Simulation summary

tetragonal cesium chromium chloride Cs2CrCl4 in I4/mmm / r2SCAN meta-GGA / elongation of the crystal's equilibrium form: 1 / flatness of the Wulff polyhedron: 2.3 / largest {hkl} Wulff area fraction: 45 % / weighted surface energy of the Wulff shape: 0.13 J m⁻² / nanoparticle formation energy (size 5 nm): -1.917 eV per atom / contribution of {001} to the surface area of the equilibrium crystal shape (ECS): 45.1 %
YTe2 in P4/nmm / r2SCAN+rVV10 / elongation of the crystal's equilibrium form: 1.15 / flatness of the Wulff polyhedron: 1 / weighted surface energy of the Wulff shape: 0.474 J m⁻² / nanoparticle formation energy (size 5 nm): -1.264 eV per atom / sphericity of the Wulff shape: 0.91